Calculated properties

compound	symmetry	case	functional	result	expt.
CaYAgS3	P2_1/m, monoclinic	(100) slab, 7.3 Å film	r2SCAN	calculated smallest direct gap 1.083 eV	-
Hf4Zr3C7	R3m, rhombohedral	neutral V_Hf defect (site 2 of 4), 42-atom cell	PBEsol	density of states within about 0.4 eV of the Fermi level 0.270 states/eV per atom	-
Sc3GeS2	P-3m1, trigonal	-	HSE06	calculated band gap 0.00 eV	-
Pt3Cu4	C2/m, monoclinic	(100) slab, 10.4 Å film	r2SCAN	surface energy 1.83 J/m2	-
Sr2Pd4ZnSi3	P-4m2	Bi substituting for Si (4-fold site), 1 in 12	r2SCAN	density of states within about 0.4 eV of the Fermi level 0.463 states/eV per atom	-
FePd3	I4/mmm, tetragonal	-	r2SCAN	net magnetic moment 1.04 μB/atom	FePd3 (Cu3Au type, Pm-3m): saturation moment per atom = 1.06 μB (300 K)
La8SiGeP4Se2	P-1, triclinic	-	PET-MAD-S 1.6 (machine-learned potential)	transverse speed of sound in a polycrystal 2.607 km/s; elastic Debye temperature 282.1 K	-
YSc2Al	P4mm, tetragonal	(110) slab, 11.7 Å film	HSE06	density of states within about 0.2 eV of the Fermi level 0.884 states/eV per atom	-